Compound	Case	Functional	Remark	Result
Al(CH3)2Cl adsorbate on the IrAl(110) slab with mixed Al–Ir termination and a pre-existing Al adlayer of 3.9 atoms/nm²	slab cell with a surface area of 1.02 nm²	rev-vdW-DF2	it may split as it lands	shortest bond from adsorbate Al to surface Al 2.64 Å; minimum bond length from adsorbed-species chlorine to surface aluminum 2.20 Å; longest Al–C bond in the adsorbed species 1.98 Å; adsorbate Al–Cl bond length 2.60 Å
Al(CH3)2Cl adsorbed on the Al-terminated Al3Ti(110) surface pre-covered by 10.0 Cl nm⁻²	slab cell with a surface area of 1.4 nm²	rev-vdW-DF2	the surface itself rearranges; the layer rearranges into a lower form than its reference; an adsorbed state may be short-lived; may include a further rebuilding of the surface	shortest bond from adsorbate Al to surface Al 2.71 Å; minimum bond length from adsorbed-species aluminum to surface titanium 2.97 Å; minimum bond length from adsorbed-species carbon to surface aluminum 2.18 Å; minimum bond length from adsorbed-species chlorine to surface aluminum 2.43 Å; longest Al–C bond in the adsorbed species 2.27 Å; adsorbate Al–Cl bond length 2.41 Å
[Al(N(CH3)2)3F] adsorbed on the RuAl(110) slab with both Al and Ru in its terminating layer	-	rev-vdW-DF2	-	shortest bond from adsorbate Al to surface Al 3.04 Å; minimum bond length from adsorbed-species aluminum to surface ruthenium 3.15 Å; minimum bond length from adsorbed-species nitrogen to surface ruthenium 2.23 Å; minimum bond length from adsorbed-species nitrogen to surface aluminum 2.11 Å; longest Al–N bond in the adsorbed species 1.94 Å; longest C–N bond in the adsorbed species 1.49 Å
Al(CH3) adsorbate on the RhAl(110) slab with mixed Al–Rh termination and a pre-existing Al adlayer of 15.8 atoms/nm²	slab cell with a surface area of 1.01 nm²	rev-vdW-DF2	the surface itself rearranges	shortest bond from adsorbate Al to surface Al 2.60 Å; adsorbate Al–C bond length 1.97 Å; adsorbate C–H bond length 1.10 Å
AlClF2/NiAl(100) (Al-terminated)	-	rev-vdW-DF2	-	shortest bond from adsorbate Al to surface Al 2.79 Å; minimum bond length from adsorbed-species fluorine to surface aluminum 1.84 Å; adsorbate Al–Cl bond length 2.11 Å; adsorbate Al–F bond length 1.87 Å
AlH2(EtCp) adsorbed on Al-terminated Ni2Al3(10-11)	-	rev-vdW-DF2	an adsorbate's ring lies on the surface, and has nearly left its metal	shortest bond from adsorbate Al to surface Al 2.58 Å; minimum bond length from adsorbed-species aluminum to surface nickel 2.70 Å; minimum bond length from adsorbed-species carbon to surface aluminum 2.01 Å; minimum bond length from adsorbed-species hydrogen to surface aluminum 1.78 Å; maximum C-C bond length within the adsorbate 1.56 Å; adsorbate Al–C bond length 1.97 Å